Calculated properties

Crystal & Symmetry & System & Method & Remark & Ionization potential [eV] & experiment \\
\hline
ordered CdS0.75Se0.25 & Cm & (010) facet, 4.2 Å film & PBE0@PBE & - & 7.1 & - \\
CdTiBr6 & - & 2D slab & r2SCAN meta-GGA & - & 7.3 & - \\
PbF2 & P41212 & (001) surface, 6.0 Å film & GGA-PBEsol & - & 6.0 & - \\
2H-ZnS & - & (10-10) facet, 13.0 Å film & GGA-PBE & - & 5.9 & ZnS (phase not stated): ionisation energy = 7.5 eV \\
Bi2Te2Se & R-3m & 2D slab, 3 layers & r²SCAN+D3(BJ) & - & 5.1 & - \\
LaY2LuO6 & P3m1 & (11-20) facet, 5.5 Å film & RPBE & - & 3.6 & - \\
HfPtS4 & P2/m & 2D slab, 2 layers & PBE+D3(BJ) & doubtful: the cells may differ in a second way, such as a distortion that only some of them made, so their differences needn't come from the stated change & 6.1 & - \\
Bi2Te3 & R-3m & 2D slab, 1 layer & PBE+D3(BJ) & - & 5.4 & Bi2Te3 (R-3m): ionisation energy = 5.3 eV (photoemission threshold) \\
ordered PbSe0.5Te0.5 & R-3m & (11-20) facet, 8.9 Å film & DFT-LDA & - & 4.9 & - \\
AlN & - & 2D slab & RPBE & - & 5.2 & - \\
1T-SnSSe & - & 2D slab, 5 layers & PBE+D3(BJ) & doubtful & 6.4 & - \\
CsMgCl3 & - & (11-20)-oriented film, about 7 Å thick (on the ordered crystal's own axes), with I for the outermost Cl & GGA-PBE & - & 6.0 & - \\
YTeF & P4/nmm & (100) facet, 8.1 Å film & PBE0@PBE & - & 5.7 & - \\
Li3Bi & P63/mmc & (0001) facet, 12.8 Å film & PBE+D3(BJ) & - & 2.7 & Li3Bi (Fm-3m): ionisation energy = 3.6 eV (photoemissive threshold) \\
Li4NCl & R-3m & (11-20) facet, 7.2 Å film & GGA-PBEsol & - & 3.5 & - \\
NaLaO2 & - & (110)-oriented film, about 8 Å thick & GGA-PBE & - & 3.4 & - \\